First-principles data

When Hf₂PtTe₆ (P3̄m1, No. 164) is calculated with rVV10 (remark: without LO-TO splitting), the highest optical phonon frequency at Γ is 174 cm⁻¹.

We ran r2SCAN+D3(BJ)-ATM on Al₄CO₄ (Cmc2₁, No. 36) (+0.5% biaxial strain in the (001) plane) (remark: without LO-TO splitting) and found that its highest optical phonon frequency at Γ is 919 cm⁻¹.

We ran r²SCAN on CuCdAlS₃ (Cm, No. 8) (+1% biaxial strain in the (001) plane) (remark: without LO-TO splitting) and found that its highest optical phonon frequency at Γ is 467 cm⁻¹.

When ZnGa₂SnAs₄ (I4̄2m, No. 121) is calculated with PET-MAD-S 1.6 (machine-learned potential) (remark: without LO-TO splitting), the highest optical phonon frequency at Γ is 250 cm⁻¹.

We ran r²SCAN on Ba₂LiAuAs₂ (P6̄m2, No. 187) (+2% biaxial strain in the (10-10) plane) (remark: without LO-TO splitting) and found that its highest optical phonon frequency at Γ is 344 cm⁻¹.

When GaAl2PSb2 (P3m1) (+1.2% biaxial strain in the (0001) plane) is calculated with r²SCAN (remark: without LO-TO splitting), the highest optical phonon frequency at Γ is 424 cm⁻¹.

When Sb3S2 (R-3m) is calculated with WC (remark: without LO-TO splitting), the highest optical phonon frequency at Γ is 225 cm⁻¹.

We ran r²SCAN on Zn₂InNO₂ (Cmc2₁, No. 36) (remark: without LO-TO splitting) and found that its highest optical phonon frequency at Γ is 598 cm⁻¹.

When MgYAu₂Cd₂ (P3̄m1, No. 164) (+1.5% biaxial strain in the (0001) plane, other dimensions held) is calculated with r²SCAN (remark: without LO-TO splitting), the highest optical phonon frequency at Γ is 224 cm⁻¹.

We ran r²SCAN on Al₇P₄Sb₃ (R3m, No. 160) (remark: without LO-TO splitting) and found that its highest optical phonon frequency at Γ is 457 cm⁻¹.

When Pb₃SnS₄ (R3̄m, No. 166) (+2.4% biaxial strain in the (0001) plane) is calculated with SevenNet-0 (machine-learned potential) (remark: without LO-TO splitting), the highest optical phonon frequency at Γ is 227 cm⁻¹.

When YAgSSe (Cmm2, No. 35) is calculated with PBEsol (remark: without LO-TO splitting), the highest optical phonon frequency at Γ is 298 cm⁻¹.

When BeCd₂S₂Se (Imm2, No. 44) is calculated with r²SCAN (remark: without LO-TO splitting), the highest optical phonon frequency at Γ is 503 cm⁻¹.

We ran PBEsol on Zr₂InN (R3m, No. 160) (remark: without LO-TO splitting) and found that its highest optical phonon frequency at Γ is 522 cm⁻¹.

When MgPtCuIn (F-43m) is calculated with PBEsol+SOC (remark: without LO-TO splitting), the highest optical phonon frequency at Γ is 259 cm⁻¹.

When La₂NiP₂ (I4/mmm, No. 139) is calculated with r²SCAN (remark: without LO-TO splitting), the highest optical phonon frequency at Γ is 414 cm⁻¹.

We ran PBEsol on Ta₄RhCu (Cmmm, No. 65) (remark: without LO-TO splitting) and found that its highest optical phonon frequency at Γ is 179 cm⁻¹.

We ran PET-OMAD-S (machine-learned potential) on AgCuHgSnTe4 (I-4) (at 8 GPa) (remark: without LO-TO splitting) and found that its highest optical phonon frequency at Γ is 241 cm⁻¹.

We ran PBEsol on Ga7As4Sb3 (R3m) (at 8 GPa) (remark: without LO-TO splitting) and found that its highest optical phonon frequency at Γ is 289 cm⁻¹.

When V₃Cr₂W₇ (Immm, No. 71) (+2.4% biaxial strain in the (100) plane) is calculated with PBEsol (remark: without LO-TO splitting), the highest optical phonon frequency at Γ is 303 cm⁻¹.

When SrPd2P2 (P4/mmm) is calculated with HSE06 (remark: without LO-TO splitting), the highest optical phonon frequency at Γ is 319 cm⁻¹.

When AgCo₂Al₃ (P4/mmm, No. 123) is calculated with PET-OMat-S (machine-learned potential) (remark: without LO-TO splitting), the highest optical phonon frequency at Γ is 353 cm⁻¹.

When ZrHfAlC (P3̄m1, No. 164) is calculated with MACE-MPA-0 (machine-learned potential) (remark: without LO-TO splitting), the highest optical phonon frequency at Γ is 492 cm⁻¹.

We ran Stillinger-Weber (force field) on Hg5Se2Te3 (R3m) (+0.75% uniaxial strain along [1-100]) (remark: without LO-TO splitting) and found that its highest optical phonon frequency at Γ is 205 cm⁻¹.